First-principles data

Within HSEsol, Sc₅SeS₄ in Immm is found to have a density of states within about 0.2 eV of the Fermi energy of 0.418 states/eV per atom.